First-principles data

compound & symmetry & system & method & remark & substitution energy [eV] \\
\hline
TiCoNiGa & F-43m & Hf substituting for Ti, 1 in 8 & DFT (PBEsol) & - & 0.20 \\
tetradymite Bi$_2$STe$_2$ & - & iodine atom occupying a tellurium lattice site, 1 in 14 & rVV10 & - & -0.24 \\
Al$_5$Ir$_4$Nb & P4/mmm & cadmium atom occupying an aluminum lattice site (site 3 of 3), 1 in 20 & PET-OMat-S (machine-learned potential) & - & 2.75 \\
F$_2$OPt & - & selenium atom occupying a fluorine lattice site (2-fold site) in a sheet, 1 in 16 & DFT (LDA) & doubtful: it includes the strain energy of another functional's geometry & 2.19 \\
CoSiTi & P$\bar{6}$2m & indium atom occupying a titanium lattice site, 1 in 9 & hybrid DFT (HSE06) & - & 3.16 \\
Cu$_6$Ta$_7$ & R$\bar{3}$m & zirconium atom occupying a tantalum lattice site (12-fold site), 1 in 28 & PET-OMAD-S (machine-learned potential) & - & 0.24 \\
mu-phase Ni$_6$Ta$_7$ & - & tungsten atom occupying a tantalum lattice site (15-fold site), 1 in 28 & hybrid DFT (HSE06) & - & 0.70 \\
BBr$_3$Cl$_2$Sc$_4$ & P$\bar{1}$ & iodine atom occupying a bromine lattice site (site 1 of 2), 1 in 9 & DFT (PBEsol) & - & 0.73 \\
AlB2-type B$_2$Y & - & antimony atom occupying an yttrium lattice site, 1 in 18 & hybrid DFT (HSE06) & - & 3.36 \\
MnNi$_6$Zn & P4/mmm & copper atom occupying a zinc lattice site, 1 in 4 & DFT (PBEsol) & - & 0.74 \\
In$_4$MgMnS$_8$ & R3m & phosphorus atom occupying a sulfur lattice site (next to 3 In and 1 Mg), 1 in 16 & r2SCAN+rVV10 & not the ground state; doubtful: it includes the strain energy of another functional's geometry & 2.50 \\
L12 PdCu3 & Pm-3m & Sb substituting for Pd, 1 in 8 & DFT (PBEsol) & - & 0.39 \\